With rVV10, we obtain for monoclinic SrGe2I6 [C2/m] an E_form of -1.15 eV per atom.
With r²SCAN, we obtain for ZnCdGe2As4 [I-4] (remark: without LO-TO splitting) a highest-frequency Γ mode without LO–TO splitting of 267 1/cm.
With rVV10, we obtain for hexagonal SnSeTe [P63mc] (remark: doubtful: it relaxed to a cell whose proportions differ from the given one's by over 8%; without LO-TO splitting) a highest-frequency Γ mode without LO–TO splitting of 174 1/cm.
With optB88-vdW, we obtain for monoclinic Mg4Pt3AuGa2 [C2] (remark: doubtful: it includes the strain energy of another functional's geometry) an E_form of -0.72 eV per atom.
With MACE-MPA-0 (machine-learned potential), we obtain for cubic magnesium metasilicate [Pm-3m] an E_form of -2.52 eV per atom. Measurements on MgSiO3 (enstatite, Pbca) find a formation enthalpy of -1548.9 kJ/mol (298 K).
Calculations on cubic Na4Ca4AsP3 [P-43m] with r²SCAN yield a ρ of 2.220 g/cm^3, a nearest-neighbor distance averaged over all atoms of 2.937 Å, a unit-cell parameter a of 6.799 Å, a mean nearest-neighbour (NN) distance of phosphorus for a coordination number of 8 of 2.937 Å and a mean nearest-neighbour (NN) distance of arsenic for a coordination number of 8 of 2.963 Å.
With GAM, we obtain for Al [P6/mmm] (remark: without LO-TO splitting) a highest-frequency Γ mode without LO–TO splitting of 383 1/cm.
Calculations on orthorhombic Tl2Na2TiTe4 [C222] with HSE06 (remark: without LO-TO splitting) yield a highest-frequency Γ mode without LO–TO splitting of 293 1/cm.
With PBEsol, we obtain for HfZrO4 [C2/m] (remark: without LO-TO splitting) a highest-frequency Γ mode without LO–TO splitting of 768 1/cm.
With PBEsol, we obtain for hexagonal Mn2Ge [P63/mmc] ((0001) in-plane biaxial strain of +1%) a net spin moment of 1.39 Bohr magnetons per atom.
With AM05, we obtain for stannite Cu2CdGeTe4 (uniaxial [001] strain of -1.6%) a strain energy per atom of 0.855 meV atom⁻¹ and a uniaxial tensile stress (negative in compression) of -0.573 GPa.
Calculations on tetragonal AgAuSn [I4mm] with HSE06 yield a compression modulus of 85 GPa.
With PET-OMat-S (machine-learned potential), we obtain for cubic NiCuIn [F-43m] a polycrystalline longitudinal elastic wave velocity vl of 3.805 km s⁻¹, a polycrystalline shear wave velocity of 1.338 km s⁻¹ and a Debye temperature (elastic) of 176.7 K.
Calculations on ScTeH [P-6m2] with LDA (remark: doubtful) yield an effective mass of electrons of 0.29 m₀.
With BEEF-vdW, we obtain for cubic MgPd2Sn [Fm-3m] a DOS within ~0.2 eV of EF of 0.367 states/eV per atom and a Fermi velocity averaged over the Fermi surface of 9.392 10⁵ m/s.
With PBEsol, we obtain for MgHgO2 [C2/c] an average ε∞ of 5.326 and a static refractive index n(0) averaged over directions of 2.308.
With B3LYP+SOC, we obtain for HgZn3Te4 [P-43m] (remark: without LO-TO splitting) a highest-frequency Γ mode without LO–TO splitting of 161 1/cm.
With PET-OMat-S (machine-learned potential), we obtain for Mg2SiGeBi4 [I-4] an E_form of 0.15 eV per atom.
With MACE-MPA-0 (machine-learned potential), we obtain for rhombohedral InAsO3 [R3m] an elastic constant C44 of 15.69 GPa, a ν_VRH of 0.359, a polycrystalline longitudinal elastic wave velocity vl of 4.741 km s⁻¹, a polycrystalline shear wave velocity of 2.226 km s⁻¹ and a Debye temperature (elastic) of 295.4 K.
Calculations on orthorhombic ordered Sn0.25Si0.75 [Pmn21] with vdW-DF3-opt2 yield an average volume per atom of 23.7 Å3/atom.
With optB88-vdW, we obtain for orthorhombic W2IrPt [Cmmm] a DOS within ~0.2 eV of EF of 0.645 states/eV per atom.
Calculations on rhombohedral Ba2AuAs [R-3m] with PET-MAD-S 1.6+D3(BJ) (machine-learned potential) yield a compression modulus of 30 GPa.
Calculations on tetragonal Hf2PdCu2 [I4/mmm] with SevenNet-l3i5 (machine-learned potential) yield an average volume per atom of 16.5 Å3/atom.
With MACE-MPA-0 (machine-learned potential), we obtain for tetragonal Nb4Co3Ir [I4/mmm] a compression modulus of 205 GPa.